According to a calculation of effective masses (r2SCAN on HSE06's structure, without spin-orbit coupling), Hg<sub>2</sub>AlPSe<sub>2</sub> [Cmc2<sub>1</sub>] has a lowest hole effective mass in any crystal direction of 0.82 m0, an effective hole mass m<sub>h</sub>* along the direction of largest mass of 1.23 m0, a vertical energy spacing from the valence band edge to the next band below of 0.03 eV, a smallest vertical gap to the next band up among states near the conduction band edge of 0.66 eV, a minimum energy spacing between the highest and second-highest valence bands near the band edge of 0.00 eV and a larger of mean m<sub>e</sub>* and mean m<sub>h</sub>* at the r²SCAN level of 1.01 m0.

At the a calculation of effective masses (r2SCAN on HSE06's structure, without spin-orbit coupling) level, zinc-blende ZnSe [F-43m] shows a lowest hole effective mass in any crystal direction of 0.67 m0, an effective hole mass m<sub>h</sub>* along the direction of largest mass of 0.67 m0, a vertical energy spacing from the valence band edge to the next band below of 0.00 eV, a smallest vertical gap to the next band up among states near the conduction band edge of 4.39 eV and a minimum energy spacing between the highest and second-highest valence bands near the band edge of 0.00 eV. Experimentally, ZnSe (F-43m) has a hole mass of 0.6 m_e (zincblende).

At the a calculation of effective masses (r2SCAN on HSE06's structure, without spin-orbit coupling) level, KZnP [P6<sub>3</sub>/mmc] shows a lowest hole effective mass in any crystal direction of 0.31 m0, an effective hole mass m<sub>h</sub>* along the direction of largest mass of 7.57 m0, a vertical energy spacing from the valence band edge to the next band below of 0.00 eV, a smallest vertical gap to the next band up among states near the conduction band edge of 0.68 eV, a minimum energy spacing between the highest and second-highest valence bands near the band edge of 0.00 eV and a larger of mean m<sub>e</sub>* and mean m<sub>h</sub>* at the r²SCAN level of 0.46 m0.

At the a calculation of effective masses (r2SCAN on HSE06's structure, without spin-orbit coupling) level, Li<sub>2</sub>GeTeO<sub>6</sub> [R3] shows a lowest hole effective mass in any crystal direction of 4.39 m0, an effective hole mass m<sub>h</sub>* along the direction of largest mass of 8.08 m0, a vertical energy spacing from the valence band edge to the next band below of 0.16 eV, a smallest vertical gap to the next band up among states near the conduction band edge of 3.09 eV, a minimum energy spacing between the highest and second-highest valence bands near the band edge of 0.02 eV and an abs(E<sub>c</sub>↑ − E<sub>c</sub>↓) of 0.00 eV.